With PBEsol, we obtain for monoclinic As₂Fe₂NSr₂ (#12) an average distance d_avg from As to the 3 nearest atoms of 2.339 Å.
Calculations on hexagonal CMgMoTi (#186) with r2SCAN yield a lattice parameter a of 3.046 Å, a lattice parameter c of 14.66 Å, a theoretical density of 5.079 g/cm^3, a mean nearest-neighbor separation of 2.322 Å and an average distance d_avg from Ti to the 3 nearest atoms of 2.085 Å.
With PBEsol+D3(BJ), we obtain for a 2D form of GaSe (2L, θ = 180°, Se atop Se) an ionization potential (IP) of 5.35 eV.
With OFR2, we obtain for tetragonal Mn₂Ni₃Pt (#123) a calculated electronic band gap of 0.00 eV.
With PET-OMat-S (machine-learned potential), we obtain for trigonal CuGa₂HfNi₃Ti (#156) ((1+1) SL) a V/N of 14.1 Å³ per atom.
Calculations on MnS2 (P-3m1) with LDA yield a net spin moment of 0.77 μB per atom.
Calculations on orthorhombic CoFeMn₂ (#38) ((1+1) SL) with PBEsol yield a D(E) averaged from about 0.4 eV below to about 0.4 eV above E_F of 1.301 states/eV per atom.
With r2SCAN, we obtain for tetragonal As₄Ir₃La₂Ni (#115) a theoretical density of 10.86 g/cm^3, a mean nearest-neighbor separation of 2.637 Å, a lattice parameter a of 4.358 Å, a lattice parameter c of 9.758 Å and an average distance d_avg from As to the 4 nearest atoms of 2.483 Å.
Calculations on 3R-AlCuO₂ with MS2 yield a median optical transition energy E_med of 4.373 eV.
Calculations on tetragonal LaN₂V (#123) with LDA yield a D(E) averaged from about 0.4 eV below to about 0.4 eV above E_F of 0.456 states/eV per atom.
Calculations on orthorhombic GeNa₂O₃ (#36) with PBEsol+D3 (remark: doubtful: it includes the strain energy of another functional's geometry) yield a ΔH_f of -1.84 eV atom⁻¹.
Calculations on Sc2AlGaN4 (Pm) (1 + 1 superlattice) with PBEsol yield a static k value of 12.9.
Calculations on rhombohedral CrCuTe₂ (#166) with optB88-vdW yield a net spin moment of 0.75 μB per atom.
Calculations on RbAlP (C2/m) with HSE06 yield a calculated electronic band gap of 1.22 eV.
Calculations on orthorhombic CuNb₅ (#65) with r2SCAN yield a V/N of 17.0 Å³ per atom.
With r2SCAN, we obtain for tetragonal MoRh₂Ta (#123) ((1+1) SL) a D(E) averaged from about 0.4 eV below to about 0.4 eV above E_F of 0.679 states/eV per atom.
Calculations on tetragonal AgS₂Sc (#122) with rVV10 yield a ΔH_f of -1.24 eV atom⁻¹.
Calculations on Ca6SnGeO2 (P4/mmm) (1 + 1 superlattice) with SevenNet-l3i5+D3(BJ) (machine-learned potential) yield a G_VRH of 38.26 GPa, a VRH Young's modulus of 97.10 GPa, a ν_H of 0.269, a longitudinal wave velocity of the polycrystalline aggregate of 5.782 km s⁻¹, a transverse sound velocity v_t of the polycrystalline aggregate of 3.250 km s⁻¹ and a Debye temperature from elastic wave velocities of 388.6 K.
Calculations on hexagonal C₂MoTa (#187) ((4+4) SL) with r2SCAN yield a ΔH_f of -0.23 eV atom⁻¹.
With r2SCAN, we obtain for tetragonal CaSSeY (#123) ((3+3) SL) a ΔH_f of -2.25 eV atom⁻¹.
With TM, we obtain for a 2D form of Ni₂SnTe₂ (2L, θ = 180°, Te atop Ni) a D(E) averaged from about 0.2 eV below to about 0.2 eV above E_F of 0.556 states/eV per atom.
Calculations on orthorhombic InTi₂ (#63) with rev-vdW-DF2 yield a D(E) averaged from about 0.4 eV below to about 0.4 eV above E_F of 1.096 states/eV per atom.
With HSE06, we obtain for Sc4Hf2TlIn (P4/mmm) (2 + 2 superlattice) a D(E) averaged from about 0.4 eV below to about 0.4 eV above E_F of 0.771 states/eV per atom.
With r2SCAN, we obtain for alpha-Ti (#194) a lattice parameter a of 2.936 Å, a lattice parameter c of 4.635 Å, a theoretical density of 4.594 g/cm^3, a mean nearest-neighbor separation of 2.871 Å and an average distance d_avg from Ti to the 12 nearest atoms of 2.904 Å. In experiments on Ti (P63/mmc), a = 2.95 Å (α, hexagonal) and the density is 4540 kg/m³ (at STP).
Calculations on tetragonal CuNiRh₄W₂ (#123) ((1+1) SL) with r2SCAN yield a D(E) averaged from about 0.4 eV below to about 0.4 eV above E_F of 0.649 states/eV per atom.
Calculations on cubic La₃LuO (#221) with r2SCAN+D3(BJ)-ATM yield a D(E) averaged from about 0.4 eV below to about 0.4 eV above E_F of 0.858 states/eV per atom.
With SevenNet-0 (machine-learned potential), we obtain for orthorhombic ordered Co₂PtAl₁.₅Ga₁.₅ (#47) ((2+2) SL) (remark: doubtful: it relaxed to a cell whose proportions differ from the given one's by over 8%) a ΔH_f of -0.58 eV atom⁻¹.
With WC, we obtain for orthorhombic ordered Sn₀.₅Ge₀.₅S (#26) ((1+1) SL) an electron band mass of 0.33 m₀.
With HSE06, we obtain for hexagonal AgGa₂HgO₄ (#187) a calculated electronic band gap of 0.00 eV.
With TM, we obtain for tetragonal ordered Cd₀.₅Hg₀.₅Se (#123) ((3+3) SL) a D(E) averaged from about 0.4 eV below to about 0.4 eV above E_F of 0.398 states/eV per atom.
Calculations on SnCdTe2 (P63mc) with rev-vdW-DF2 yield a ΔH_f of -0.17 eV atom⁻¹.
Calculations on Cr4Mn6AlIn (P4/mmm) (1 + 1 superlattice) with SOGGA yield a V/N of 11.5 Å³ per atom.